* Sn3Ge6Si5 (R3m): PET-MAD-S 1.6 (machine-learned potential) wavenumber of the lowest-lying optical phonon at the Brillouin zone centre (negative if imaginary) 31.69 1/cm
* Bi1 Cs1 Te2 (R3m): DFT-HSE06 wavenumber of the lowest-lying optical phonon at the Brillouin zone centre (negative if imaginary) 39.71 1/cm
* GeSi3O8 (Cmmm), on the lattice of SnSi3O8: DFT-PBEsol wavenumber of the lowest-lying optical phonon at the Brillouin zone centre (negative if imaginary) 200.6 1/cm, average high-frequency dielectric constant 3.909, mean long-wavelength refractive index 1.977
* Y4InGaN2 (P-6m2): DFT-PBEsol wavenumber of the lowest-lying optical phonon at the Brillouin zone centre (negative if imaginary) 53.89 1/cm
* MgTaPd6 (P4/mmm): SevenNet-0 (machine-learned potential) wavenumber of the lowest-lying optical phonon at the Brillouin zone centre (negative if imaginary) 69.44 1/cm
* Ca5 Mn1 Se6 (C2/m): MACE-MPA-0 (machine-learned potential) wavenumber of the lowest-lying optical phonon at the Brillouin zone centre (negative if imaginary) 54.04 1/cm
* Fe3GaIn2 (P4/mmm): DFT (LDA) (remark: doubtful: it relaxed to a cell whose proportions differ from the given one's by over 8%) wavenumber of the lowest-lying optical phonon at the Brillouin zone centre (negative if imaginary) 101.0 1/cm
* AlB2-type CrB2 (P6/mmm), -1.5% biaxial strain in the (0001) plane: DFT (LDA) wavenumber of the lowest-lying optical phonon at the Brillouin zone centre (negative if imaginary) 442.1 1/cm
* Ag2 Au1 Ga6 Ni3 Pd3 (R3): PET-OMat-S (machine-learned potential) wavenumber of the lowest-lying optical phonon at the Brillouin zone centre (negative if imaginary) 18.99 1/cm
* Cu3 In2 (Cmce): PET-OMAD-S (machine-learned potential) wavenumber of the lowest-lying optical phonon at the Brillouin zone centre (negative if imaginary) -48.31 1/cm
* Co1 Ni1 Pt10 (P2/m): EAM (force field) (remark: not the ground state) wavenumber of the lowest-lying optical phonon at the Brillouin zone centre (negative if imaginary) -45.39 1/cm
* C18H18Br2N2O2 (P-1): HSE06+D3(BJ) wavenumber of the lowest-lying optical phonon at the Brillouin zone centre (negative if imaginary) 33.38 1/cm
* C16H6F4N2O2 (P21/c): r2SCAN+D3(BJ) wavenumber of the lowest-lying optical phonon at the Brillouin zone centre (negative if imaginary) 42.58 1/cm
* C1 Ge1 Ru2 Tb1 (Cmcm): PET-OMat-S (machine-learned potential) wavenumber of the lowest-lying optical phonon at the Brillouin zone centre (negative if imaginary) 90.17 1/cm
* Pd3 Pt2 Ru1 Si3 (Amm2): PET-OMat-S (machine-learned potential) wavenumber of the lowest-lying optical phonon at the Brillouin zone centre (negative if imaginary) 54.65 1/cm
* 3R-copper indium oxide, uniaxial [1-100] strain of -1%: SevenNet-l3i5+D3(BJ) (machine-learned potential) wavenumber of the lowest-lying optical phonon at the Brillouin zone centre (negative if imaginary) 120.0 1/cm
* As2 Ga6 N1 P3 (Pm): MACE-MPA-0+D3(BJ) (machine-learned potential) wavenumber of the lowest-lying optical phonon at the Brillouin zone centre (negative if imaginary) 63.78 1/cm
* RhPd3Cu4 (I4/mmm): DFT-PBEsol wavenumber of the lowest-lying optical phonon at the Brillouin zone centre (negative if imaginary) 89.66 1/cm
* Co1 In2 Sn1 (F-43m): SevenNet-0 (machine-learned potential) wavenumber of the lowest-lying optical phonon at the Brillouin zone centre (negative if imaginary) -83.19 1/cm
* Pt2 S3 Se3 Sn1 (P3m1): rVV10 wavenumber of the lowest-lying optical phonon at the Brillouin zone centre (negative if imaginary) 23.45 1/cm
* Ta2SnO6 (C2/m): DFT-PBEsol wavenumber of the lowest-lying optical phonon at the Brillouin zone centre (negative if imaginary) -72.93 1/cm
* HfTi2C4 (Immm): DFT-PBEsol wavenumber of the lowest-lying optical phonon at the Brillouin zone centre (negative if imaginary) 41.99 1/cm
* Al1 Ga2 In1 Sb4 (P-42m): DFT-PBEsol wavenumber of the lowest-lying optical phonon at the Brillouin zone centre (negative if imaginary) 41.18 1/cm
* Ge2 O6 Sn1 Zr1 (Pm): SevenNet-l3i5 (machine-learned potential) wavenumber of the lowest-lying optical phonon at the Brillouin zone centre (negative if imaginary) -220.4 1/cm